DFT results

bare RuAl(110), ordered monolayer of the carboxylic acid C7H6O2 (R-COOH → RCOO* + ½ H2, R = phenyl) by optB88-vdW on rev-vdW-DF2 geometries (remark: not checked against measurements; r2SCAN+rVV10's magnetism here may be an artefact; a small difference, which magnifies errors; at one density or more, a carboxylate has bent over, and binds through its carbon too; at one density or more, a ring has leant over, and binds through its carbons) -> reaction energy per added molecule (on going from 3.19 to 3.99 per nm², negative if favourable) -2.0 eV
pristine AlN(10-10), ordered monolayer of the alcohol C18H38O (R-OH → RO* + H*, R = octadecyl, H* on a surface anion) by BEEF-vdW on rev-vdW-DF2 geometries (remark: not checked against measurements; a small difference, which magnifies errors) -> reaction energy per added molecule (on going from 2.59 to 3.24 per nm², negative if favourable) -4.3 eV, reaction energy per added molecule (on going from 3.24 to 4.32 per nm², negative if favourable) -3.5 eV